Calculated properties

| Crystal | Symmetry | Functional | Remark | Result |
|---|---|---|---|---|
| Br6Cu2Te | R-3, No. 148 | r²SCAN+rVV10 | - | hole effective mass in the heaviest direction 7.24 mₑ; splitting between the top two valence bands at the VBM 0.25 eV; smallest vertical gap to the next band up among states near the conduction band edge 0.17 eV; smallest separation ΔE_min to the next band for near-edge hole states 0.00 eV; average in-plane hole effective mass 3.35 mₑ |
| HfLi4N4Ti | P2/m, No. 10 | DFT (r2SCAN) | - | hole effective mass in the heaviest direction 3.80 mₑ; splitting between the top two valence bands at the VBM 0.02 eV; smallest vertical gap to the next band up among states near the conduction band edge 0.23 eV; smallest separation ΔE_min to the next band for near-edge hole states 0.00 eV |
| bismuth monobromide (BiBr) | C2/m, No. 12 | r²SCAN+rVV10 | - | hole effective mass in the heaviest direction 1.00 mₑ; splitting between the top two valence bands at the VBM 0.25 eV; smallest vertical gap to the next band up among states near the conduction band edge 0.24 eV; smallest separation ΔE_min to the next band for near-edge hole states 0.16 eV |
| Br2Ga3SbSe2 | Imm2, No. 44 | a calculation of effective masses (r²SCAN on HSE06's structure, without spin-orbit coupling) | or more | hole effective mass in the heaviest direction 50 mₑ |